DFT results

Compound  Space group  Functional  Conduction-band density of states effective mass [m0]  m*$_e$ along the lightest axis [m0]  Electron effective mass in the heaviest direction [m0]  Energy of the next band above the CBM at the same k-point, relative to the CBM [eV]  Hole DOS mass [m0]  Hole effective mass in the lightest direction [m0]
SrZnSi$_2$O$_6$  C2/c  r²SCAN  0.41  0.40  0.43  2.61  8.03  3.88